Calculated properties

Crystal; Case; Functional; Remark; Result
clean RuAl(110) surface; "surface Ru atom (bonded to 6 Al and 4 Ru, and to C of the adsorbate; 0.1 Å above the adsorbate-free surface's top heavy atom; one of 2 alike) beside reacted tricarbonyl(2,3-dimethylbutadiene)ruthenium (split into C8H10O2Ru (on Al and Ru) and CO (on Ru)), adsorbed at a surface density of 1.00 × 10¹⁴ per cm²"; PBEsol ΔSCF on r²SCAN+rVV10 geometries; "its lab check passed, but had no case like this; its calibration, in a metal, may not carry over; other products may be lower"; core-level Ru 3d5/2 binding energy (from the Fermi level, calibrated to one measured line) 278.71 eV
clean Ru(0001) surface; "surface Ru atom (bonded to 9 Ru, and to Cl of the adsorbate; level with the adsorbate-free surface's top heavy atom; one of 6 alike) beside reacted WCl5 (split into Cl3W (on Ru) and 2 × Cl (on Ru)), adsorbed at a surface density of 0.99 × 10¹⁴ per cm²"; PBEsol ΔSCF on r²SCAN+rVV10 geometries; "its lab check passed, but had no case like this; other products may be lower"; "core-level Ru 3d5/2 binding energy (from the Fermi level, calibrated to one measured line) 279.71 eV; core-level Ru 3d5/2 binding-energy shift (relative to the substrate's own line) -0.28 eV"